First-principles data

When a complex of Sc incorporated on the Ga sublattice and a N interstitial (Sc$_\text{Ga}$–N$_\text{i}$) in GaN (charge 0, spin 1/2, about C1 symmetry, nucleus: N with 1 N at 1.34 Å, 2 Ga at 1.92 to 1.95 Å and 1 Sc at 2.16 Å, part of the defect, 1.34 Å from the atom with the most spin) is calculated with PBEsol on HSE06 geometries, the isotropic ¹⁴N hfcc is 3.61 MHz, the ¹⁴N anisotropic hyperfine constant b (A∥ = a + 2b) is 12.1 MHz, the ¹⁴N nuclear quadrupole coupling constant is -3.62 MHz and the net unpaired spin inside the atomic Voronoi polyhedron is 0.220 electrons.
When Be on Al's site next to a vacancy of Al in wurtzite AlN (P63mc) (charge -1, spin 3/2, about Cs symmetry, nucleus: N with 3 Al at 1.87 Å, 3.44 Å from the atom with the most spin) is calculated with r2SCAN on HSE06 geometries (remark: a state with opposed spins is lower; the ground state is unsure; in a test radical the isotropic part was over 25% off the all-electron value), the isotropic ¹⁴N hfcc is 16.6 MHz and the ¹⁴N anisotropic hyperfine constant b (A∥ = a + 2b) is 11.5 MHz.
We ran PBEsol on HSE06 geometries on a complex of Al incorporated on the B sublattice and antisite B on the N sublattice (Al$_\text{B}$–B$_\text{N}$) in h-BN (P6$_3$/mmc) (at the measured lattice, charge -1, spin 1/2, about Cs symmetry, nucleus: N with 3 B at 1.46 to 1.59 Å and 1 Al at 2.05 Å, 2.86 Å from the atom with the most spin) and found that its isotropic ¹⁴N hfcc is 2.47 MHz, its ¹⁴N anisotropic hyperfine constant b (A∥ = a + 2b) is 0.37 MHz, its ¹⁴N nuclear quadrupole coupling constant is -0.42 MHz and its net unpaired spin inside the atomic Voronoi polyhedron is 0.005 electrons.